{"formula": "Al-adatom-stabilized clean AlN(000-1)-(2×2) surface", "case": "reaction N2H4(g) → NH2* + NH2* (dissociative adsorption; NH2 goes to the Al adatom and NH2 to the N rest atom) at an adatom and the nearest rest atom (bare Al and bare N), 1.00 nm² cell", "xc": "r2SCAN+rVV10", "Bader charge of the reacting Al atom at the transition state [e]": 2.49}
{"formula": "hydroxylated (-111) surface of monoclinic HfO₂ with 2.3 terminal and 2.3 bridging OH groups per nm²", "case": "C atom (in C8H20N2OTa; bonded to N and 3 C) of the adsorbed product of the step O-Ta(NtBu)(NEt2)2* + H2O → O-Ta(NtBu)(NEt2)(OH)* + HNEt2 (earlier: Ta(NtBu)(NEt2)3 binds at O-H and loses NEt2 as HNEt2), coverage 0.76 per nm²", "xc": "HSE06 ΔSCF on r2SCAN+rVV10 geometries", "remark": "not checked against measurements; the product may have lower forms", "core-level C 1s binding-energy shift (relative to C bonded to N and 3 C in gaseous Ta(NtBu)(NEt2)3) [eV]": -0.15}
{"formula": "Sb substituting for Si at the coincidence interface of C54 TiSi2(001) with N-terminated TiN(111)", "case": "one solute atom per 1.38 nm², matched at 7:19 surface cells, rotated by 4.2°, TiN strained by -3.1% and -3.6%, with a the shortest axis and c the longest", "xc": "DFT (r2SCAN)", "remark": "not checked against measurements; an idealized interface, with no sites tried inside the TiN; the host has moments that may be an artifact; the conductor would break within itself first; the fracture surfaces are metastable", "free-surface segregation energy from a substitutional site in bulk TiSi2 (negative if bound) (solute on the TiSi2 fracture surface) [eV]": -2.16}
{"formula": "rutile SnO2", "sg": "P42/mnm", "case": "C on O's site, net spin 1 μB at charge +3 and 0 μB at charge +2", "xc": "HSE06 + one-dimensional multiphonon theory", "remark": "it has rearranged away from the named sites; the same atoms are lower as another defect; one vibration describes it poorly; from an extrapolated curve; other routes probably dominate; such values missed their lab check badly, and real capture can be far faster", "direct multiphonon capture cross-section at 300 K (electron capture at charge +3) [cm²]": 5.3e-19, "direct multiphonon capture cross-section at 450 K (electron capture at charge +3) [cm²]": 3.3e-17, "direct multiphonon capture coefficient at 300 K (electron capture at charge +3) [cm³/s]": 1.3e-11, "activation energy of the capture cross-section near 300 K (electron capture at charge +3) [eV]": 0.33}
{"formula": "theta-Al₂O₃", "case": "Ga on the Al site neighboring Si on the Al site, charge 0, spin 1/2, on the Al site with 4 O at a mean 1.77 Å and the Al site with 4 O at a mean 1.77 Å, about C1 symmetry, nucleus: Ga with 4 O at 1.84 to 1.95 Å, part of the defect, 2.56 Å from the atom with the most spin", "xc": "hybrid DFT (HSE06)", "remark": "this charge is never the stable one", "quadrupole coupling eQVzz/h of ⁶⁹Ga [MHz]": 27.3, "field-gradient asymmetry η": 0.13, "net spin on the atom (in its Voronoi cell) [electrons]": 0.243, "net s spin on the atom (in its PAW sphere) [electrons]": 0.082, "net p spin on the atom (in its PAW sphere) [electrons]": 0.060, "net d spin on the atom (in its PAW sphere) [electrons]": 0.023}
{"formula": "gaseous Si(nPr)Cl2", "case": "name: dichloro(propyl)silicon", "xc": "binary-encounter-Bethe (BEB) theory on G0W0 levels//ωB97X-D3(BJ)", "remark": "not checked against measurements", "electron energy at the peak of the ionization cross section [eV]": 68}
{"formula": "an O vacancy near the interface of nitrided SiO2 on the polar faces of 4H-SiC", "case": "0.4 Å into the amorphous SiO2 from interface 1, the Si face, (0001), of 4H-SiC against nitrided SiO2, total charge 0, reaction: Si-Si + NH3 → Si-NH2 + H-Si", "xc": "DFT (r2SCAN)", "remark": "one path at one site in one model; an end point may not be fully relaxed; may include a change elsewhere in the stack; not checked against measurements", "reverse barrier [eV]": 1.36}
{"formula": "reaction Ti(N(CH3)2)Cl* → TiCl* + N(CH3)2* on Si/Ti-terminated Ti5Si3(0001)", "xc": "harmonic transition-state theory on optB88-vdW//rev-vdW-DF2", "remark": "the same calculation in rev-vdW-DF2 missed its lab check on barriers; the program warned about an electronic state", "log10 of the forward rate constant in s⁻¹ (200 °C)": 7.0, "log10 of the forward rate constant in s⁻¹ (300 °C)": 8.0, "log10 of the forward rate constant in s⁻¹ (400 °C)": 8.7, "log10 of the backward rate constant in s⁻¹ (300 °C, per site at unit coverages)": 8.9}
{"formula": "thermally driven ALD of Cu on Cu(111) with copper 2,4-pentanedionate, Cu(C5H7O2)2, followed by SiH(CH₃)₃", "case": "doses: 10 Pa for 2 s then 100 Pa for 10 s, with 5 s purges, acac: acetylacetonate", "xc": "a mean-field microkinetic model on RPBE//rev-vdW-DF2 (worse than guessing on published processes)", "remark": "this model missed its lab check; the precursor already loosens a ligand as it lands; the model has no sink for the precursor's carbon, so any that stays limits growth; no growth of Cu; that may be false, as this functional puts deposition too far uphill", "net Cu growth per cycle (100 °C) [atoms/nm²]": 0.00, "net Cu growth per cycle (200 °C) [atoms/nm²]": 0.00, "net Cu growth per cycle (300 °C) [atoms/nm²]": 0.00, "net Cu growth per cycle (400 °C) [atoms/nm²]": 0.00}
{"formula": "a-InGaZnO₄ (cooling rate 270 K/ps)", "case": "O atom (neighbours Ga at 1.84 Å (which has 4 O), Ga at 1.91 Å (4 O), Zn at 2.00 Å (4 O); 3.77 Å from the defect) at an O vacancy holding one H (charge 0; as H on metal; the missing O was bonded to 1 In, 1 Ga and 1 Zn; nearest metals Ga at 1.3 Å, Zn at 2.2 Å, In at 2.3 Å, In at 3.1 Å and Ga at 3.5 Å)", "xc": "LAK on r2SCAN geometries", "remark": "not checked against measurements; a learned potential made the glass; it may ionize in a larger cell; this form is never the stable one in HSE06", "isotropic ¹⁷O hyperfine coupling [MHz]": -46.5, "principal ¹⁷O hyperfine value (smallest in size) [MHz]": -40.3, "principal ¹⁷O hyperfine value (middle in size) [MHz]": -40.6, "principal ¹⁷O hyperfine value (largest in size) [MHz]": -58.8}
{"formula": "bilayer of GaSe-type Ga2SeTe (Se-Ga-Ga-Te from the bottom) in AbbA CbbC stacking", "case": "sites lettered from the bottom, anions in capitals", "xc": "HSE06-D3(BJ) on r2SCAN+rVV10 geometries", "remark": "not checked against measurements; sensitive to the layer spacing, which this method didn't relax", "energy relative to AbbA BaaB stacking [meV per unit cell]": -6.96}
{"formula": "Ag migration along the Σ5 (210)[001] symmetric tilt grain boundary in fcc Ir", "xc": "RPBE", "remark": "the same calculation in r2SCAN missed its lab check", "migration barrier of the pair of substitutional Ag and a vacancy on Ir sites (along [001]) [eV]": 1.93, "migration barrier of the pair of substitutional Ag and a vacancy on Ir sites (along [1-20]) [eV]": 2.26, "migration barrier of the Ag interstitial or interstitialcy (along [001]) [eV]": 1.85, "migration barrier of the Ag interstitial or interstitialcy (along [1-20]) [eV]": 2.52}
{"formula": "Al₃Os₂", "sg": "I4/mmm", "case": "isolated 0.88 nm thick (110) slab, 4 atomic layers", "xc": "DFT (r2SCAN)", "density of states at the Fermi level [states/(eV atom)]": 0.758}
{"formula": "amorphous Ta2O5 with 4.7 OH per nm²", "case": "surface O atom (bonded to H and Ta, and to Al of the adsorbate; 0.8 Å below the adsorbate-free surface's top heavy atom) beside the adsorbed product of the step O-H* + O-AlMeCl* → (O)2AlCl* + CH4 (earlier: AlMe2Cl monomer binds at O-H and loses Me as CH4), coverage 0.79 per nm²", "xc": "r2SCAN ΔSCF on r2SCAN+rVV10 geometries", "remark": "its lab check passed, but had no case like this; one small patch, and a learned potential made the glass; the surface is metastable, as it has a lower form; the product may have lower forms", "core-level O 1s binding energy (from the vacuum level of the adsorbate-free surface, calibrated to one measured line) [eV]": 537.66, "core-level O 1s binding-energy shift (relative to the substrate's own line) [eV]": 2.43, "initial-state part of the O 1s shift (relative to the substrate's own line) [eV]": 0.78, "final-state (screening) part of the O 1s shift (relative to the substrate's own line) [eV]": 1.65}
{"formula": "fluorinated β-Ga₂O₃(010) with 11.6 F/nm²", "case": "ligand transfer F* + TiBr4 → Br* + TiFBr3, which hands Br to a top Ga atom (originally bonded to 3 F and 2 O), 1.37 nm² cell", "xc": "r2SCAN+rVV10", "remark": "not checked against measurements; the surface is metastable, as it has a lower form", "energy of the most strongly bound state found (relative to the separated reactants) [eV]": -2.44, "reaction energy (from the most strongly bound state found to the separated products) [eV]": 1.68}
{"formula": "fifth transition state in the aqueous cleavage of the Si-N bond of Si(CH3)(NH2)2-NHSiH3 (a cluster model of SiCN) by water (helped by NH3)", "case": "3 further explicit waters, etchant at 1 mol/L, associative path; at this point: Si-N breaks", "xc": "B3LYP-D4/C-PCM", "Si-N distance (bond to the leaving group) [Å]": 2.395, "magnitude of the imaginary frequency [cm-1]": 92}
{"formula": "vitreous ZnSnO₃", "case": "reaction Zn-O + NH3 → Zn-NH2 + H-O of one molecule with one Zn-O bond, at one 2.09 Å bond picked as typical, with the attacked Zn bonded to 4 O, and the leaving O to 2 Sn and 1 Zn at angles of 95° and 140° to the bond", "xc": "r2SCAN+rVV10", "remark": "barely checked against measurements; a learned potential made the glass; other bonds change too; probably about 0.2 eV too low, to judge by coupled cluster on molecules; the search is unsure in glasses with a metal", "transition-state energy (relative to the free gas and the empty glass) [eV]": 1.88, "activation barrier (from the molecule's lowest state beside the bond) [eV]": 0.61}
{"formula": "reaction Si2H6* → 2 SiH3* on Si-terminated MnP-type RhSi(011) (axes b < a < c) precovered with 12.6 Si per nm²", "case": "1.58 nm² cell", "xc": "r2SCAN+rVV10//rev-vdW-DF2", "remark": "the same calculation in rev-vdW-DF2 missed its lab check on clean surfaces' barriers; the search may have missed a lower arrangement of the layer; the clean surface was searched harder than the layer; it binds differently on the clean surface; the clean surface's value is doubtful", "energy of the transition state less that on the clean surface, both relative to the gas [eV]": 0.66}
{"formula": "MoO₂Cl₂ on GaN(0001) covered by F at three-quarters of a monolayer, counted per top Ga atom", "case": "coverage 0.95 per nm², intact", "xc": "HSE06-D3//r2SCAN+rVV10", "remark": "not checked against measurements; the slab has an unscreened polarization field; a bond of the surface opens", "adsorption energy (negative if bound) [eV]": -2.23}
{"formula": "a single Pt adatom at an A step (with a square microfacet) of Ru(0001)", "xc": "transition-state theory on RPBE with PBEsol's prefactor", "remark": "the same calculation in r2SCAN+rVV10 missed its lab check on barriers", "rate per path of hopping along the step's foot (25 °C) [s⁻¹]": 8.0, "rate per path of hopping along the step's foot (100 °C) [s⁻¹]": 1800, "rate per path of hopping along the step's foot (250 °C) [s⁻¹]": 830000, "rate per path of hopping along the step's foot (400 °C) [s⁻¹]": 2.5e+07}
{"formula": "intermediate in the aqueous cleavage of the Si-C bond of Si(OH)3-CH3 (a cluster model of a low-k organosilicate) by HF", "case": "2 further explicit waters, etchant at 1 mol/L, associative path; at this point: adduct", "xc": "B3LYP-D4/C-PCM", "Si-C distance (bond to the leaving group) [Å]": 1.874, "Si-F distance (new bond) [Å]": 1.779, "angle between the new bond and the bond to the leaving group [degrees]": 91}
{"formula": "Sn_n cluster (n = 2) on a clean wurtzite ZnO(10-10) slab", "case": "lowest form found, unreacted with the surface", "xc": "rev-vdW-DF2", "remark": "the same calculation in r2SCAN+rVV10 missed its lab check; the program warned about an electronic state", "binding energy per atom against free atoms (positive if bound) [eV]": 2.92}
{"formula": "β-Ga2O3 (C2/m) with V on 1.67% of the Ga sites (6.3×10²⁰ cm⁻³)", "case": "periodic array of neutral dopants, site beside 6 O, at the undoped r2SCAN lattice, no spin-orbit coupling", "xc": "TASK on r2SCAN geometries", "remark": "not checked against measurements; other states lie between the host-like edges", "theoretical change in the band gap on doping (between the host-like band edges) [eV]": 0.051}
{"formula": "amorphous gallium zinc oxide with an atomic Ga:Zn ratio of 1:5", "case": "O atom (bonded to 4 Zn; 3.70 Å from the defect) at interstitial H (charge -1; as a hydroxyl; nearest metals Zn at 2.3 Å, Zn at 2.3 Å, Zn at 2.4 Å, Zn at 2.4 Å and Zn at 2.5 Å)", "xc": "DFT (r2SCAN)", "remark": "not checked against measurements; a learned potential made the glass; it may ionize in a larger cell; metals trap two of the electrons, and in HSE06 such forms are almost never as stable as charge +1; includes a lasting rearrangement of the glass; without the cell's charged background, about 0.2 eV higher per unit of positive charge; with the core hole its sign may differ", "initial-state O 1s binding-energy shift (relative to its element's mean in the defect-free film) [eV]": 0.09, "initial-state O 1s binding-energy shift (relative to the same atom without the defect) [eV]": -0.24}